Calculated properties

[HSE06 (partly with r2SCAN force constants) + T-matrix and Boltzmann transport] 4H-carborundum (P63mc), Zn replacing C (Zn_C), 4H polytype, hexagonal (h) C site, neutral, 2 unpaired electrons, averaged over directions (remark: the same calculation in r2SCAN missed its lab check; leaves out scattering by the defect's spin or reorientation; may not be converged in the phonon mesh; rough, as it's largely extrapolated to long waves; from a small supercell, whose images affect the defect strongly): lattice thermal conductivity κL (300 K, 1e21 defects/cm³) = 47.8 W/m·K